{"compound": "In2Ga2As3Sb", "space_group": "P3m1", "system": "+1.6% uniaxial strain along [1-100]", "method": "GFN1-xTB (tight binding)", "volume [Å³/atom]": 26.7}
{"compound": "SrCaMgBiSb", "space_group": "Cmc21", "method": "DFT-LDA", "hole mass (harmonic mean over directions) [m_e]": 0.154}